| Crystal | Symmetry | Case | Functional | Remark | Result |
|---|---|---|---|---|---|
| tetragonal ordered Si$_{0.75}$Sn$_{0.25}$ | P$\bar{4}$m2 | biaxially strained by -0.8% in the (001) plane | LDA | - | lowest q = 0 optical phonon frequency ν$_{opt}$ (minus sign if imaginary) 87.92 1/cm |
| monoclinic GeSi$_{2}$N$_{4}$ | Pm | - | GFN1-xTB (tight binding) | - | electron band mass 0.88 m_e |
| tetragonal ordered Ca$_{0.5}$Sr$_{0.5}$TiO$_{3}$ | P4/mmm | - | rigid-ion Morse (force field) | - | lowest q = 0 optical phonon frequency ν$_{opt}$ (minus sign if imaginary) -69.94 1/cm |
| ZrWSi4 | P2 | - | r²SCAN | - | average volume per atom 14.8 Å3/atom |
| orthorhombic ordered Zr$_{0.25}$Ti$_{0.75}$N | Cmmm | - | r2SCAN+SOC | - | average volume per atom 10.2 Å3/atom |
| cubic Ag$_{3}$CdNiSe$_{4}$ (silver cadmium nickel selenide) | P$\bar{4}$3m | ISPIN = 1 | revPBE | doubtful: it includes the strain energy of another functional's geometry | total energy relative to the FM-initialised calculation 29.88 meV per Ni atom |
| monoclinic Mg$_{3}$SeTe$_{2}$ | C2/m | - | r²SCAN | - | theoretical density 4.639 g/cm^3; average nearest-neighbor distance ⟨d$_{NN}$⟩ 2.847 angstrom; unit-cell edge length a 21.26 angstrom; b lattice parameter 4.095 angstrom; unit-cell parameter c 7.098 angstrom; conventional-cell β 109.4 deg |
| YSc2AlN4 | R-3m | - | r²SCAN | - | compression modulus 207 GPa |
| HfRuSi | F-43m | - | SevenNet-l3i5 (machine-learned potential) | without LO-TO splitting | highest Γ-point phonon frequency 253 1/cm |
| Ga3AsSb2 | I-4m2 | +4.5% biaxial strain in the (001) plane | LDA | - | energy difference ΔE with respect to the unstrained lattice 27.38 meV/atom; mean in-plane normal stress in the tension-positive convention 3.660 GPa |
| ReSeTe | - | two-dimensional (2D) nanosheet | PET-OMAD-S (machine-learned potential) | - | lowest q = 0 optical phonon frequency ν$_{opt}$ (minus sign if imaginary) 115.0 1/cm |
| hexagonal ordered W$_{0.5}$Mo$_{0.5}$PCl | P$\bar{6}$m2 | - | PBE+D3(BJ) | - | unit-cell edge length a 3.007 angstrom; unit-cell parameter c 12.85 angstrom; theoretical density 6.810 g/cm^3; average nearest-neighbor distance ⟨d$_{NN}$⟩ 2.496 angstrom; minimum distance from P to its nearest neighbors 2.466 angstrom; d$_{max}$ from P to its first coordination shell 2.466 angstrom |